First-principles data

| crystal | space group | system | method | E_vac − E_VBM [eV] |
|---|---|---|---|---|
| ordered Ge0.25Si0.75(110) surface | Cmcm | slab thickness 12.7 Å, H-passivated | PBE | 4.65 |
| β-N4Si3(0001) surface | - | 5.9 Å thick film | SCAN | 6.43 |
| Al2GaN3(11-20) surface | P3m1 | 6.2 Å thick film | PBE+D3 | 5.71 |
| rock-salt BrTl(001) surface | - | 10.2 Å thick film | PBE+rVV10L | 5.50 |